Simulation summary

A 2D sheet of ScBr$_2$I (space group C2/m, monoclinic) (number of layers: 1) was studied in rVV10, where its formation energy per atom equals -1.8 eV per atom.